DFT results

Crystal, Symmetry, Case, Method, Remark, Ca 2p core-level shift with respect to Ca_Zr in the -2 charge state [eV]
monoclinic ZrO2, P21/c, "Ca on Zr's site next to Ti on Zr's site, charge -2, atom: Ca with 7 O at 2.22 to 2.43 Å, part of the defect", HSE06 ΔSCF on r2SCAN geometries, "such values missed their lab check, which had only other elements", 0.27